First-principles data

compound, space group, system, functional, remark, result
ScHf2V3Al3, R-3m, -, r2SCAN, -, formation energy -0.28 eV/atom
WMoCl6, R32, -, r²SCAN+U+rVV10, -, volume 24.4 Å³/atom
Si2B11O10S7, P-1, -, r²SCAN+rVV10, -, volume 13.1 Å³/atom
Cs2GaAlH4, Amm2, -, r2SCAN, -, volume 23.1 Å³/atom
Nb3Mn2Ge3O, P63/mcm, -, r2SCAN, -, density 8.12 g/cm³; cohesive energy 5.17 eV/atom; states at Fermi level 0.476 per eV per atom
Mn2Fe8C, Cmmm, -, r2SCAN, -, magnetic moment 2.41 μB/atom
KLiNd2Mo4O16, C2/c, -, r²SCAN+rVV10, 4f levels left out, calculated band gap 3.64 eV
Cs5AuAs2, R-3m, -, HSE06, -, calculated least direct gap 1.78 eV
CaNi(SeO3)2, P21/m, -, r²SCAN+U, -, volume 12.7 Å³/atom
Co3Mn3W2O12, P1, -, r²SCAN+U, the magnetic order is undecided, largest atomic moment 4.15 μB; magnetisation 0.63 T; lead of parallel spins over the best other order -21 meV per magnetic atom
Sr2FeWO6, P1, -, r²SCAN+U, -, density 6.70 g/cm³; energy above competing phases 71 meV/atom
Co4NiRh, Amm2, -, r2SCAN, -, formation energy 0.00 eV/atom
Hg4O2BrF, Cc, -, r²SCAN+D4, -, density 9.64 g/cm³; energy above competing phases 25 meV/atom
KNbW2Se6, P-62m, -, r²SCAN+rVV10, -, density 6.47 g/cm³; energy above competing phases -20 meV/atom; cohesive energy 4.95 eV/atom
Li2BaO2, Pnma, -, r2SCAN, -, volume 12.5 Å³/atom
CsTaB2O6, Amm2, "gap: HSE06, wavelength: 589, thickness: 500", "an independent-particle absorption spectrum (r²SCAN, shifted to HSE06's gap)", -, calculated height of the onset of absorption above the band gap 0.59 eV; spread of the onset of absorption between polarisations 0.19 eV; absorption coefficient at 589 nm 0.00 per μm; limiting solar efficiency of a film 500 nm thick 0.0 %; refractive index at 589 nm 1.80; birefringence at 589 nm 0.047
SrCaCu2O4, P4/mmm, -, r²SCAN+rVV10, -, formation energy -2.02 eV/atom
Sr3Mn2O7, I4/mmm, -, r2SCAN, -, magnetic moment 0.00 μB/atom
KTa(PO4)2, R-3, -, r2SCAN, -, shear modulus 24 GPa; Young's modulus 50 GPa
YNi2Si3, I4/mmm, -, r2SCAN, -, formation energy -0.71 eV/atom
palladous nitrate (Pd(NO3)2), P21/c, -, r²SCAN+rVV10, -, calculated band gap 1.84 eV
Sc4GaTe2, I4/mcm, -, PBE, -, volume 23.7 Å³/atom
Zr6CdZn, P4/mmm, -, PBEsol, -, magnetic moment 0.00 μB/atom
LiBiSe2, P-3m1, -, HSEsol, -, magnetic moment 0.00 μB/atom